Calculated properties

vacancy on a W site near the interface of amorphous HfO₂ on monolayer WS₂, 3.1 Å into the monolayer WS2 from interface 2, at a site bonded to 6 S by HSE06+D3(BJ) (remark: one site in one model; the carrier is trapped on other atoms nearby; not converged with the cell's size; this method missed its lab check) => thermodynamic charge transition level ε(+2/+1) relative to the valence band maximum of monolayer WS₂ 0.64 eV, EC − ε(+2/+1) for monolayer WS₂ 1.43 eV, defect level (+2/+1) above EV of a-HfO₂ 1.99 eV, thermodynamic transition level (+2/+1), energy below the conduction band minimum of amorphous HfO₂ 3.56 eV, thermodynamic charge transition level ε(+1/-1) relative to the valence band maximum of monolayer WS₂ 0.70 eV, EC − ε(+1/-1) for monolayer WS₂ 1.37 eV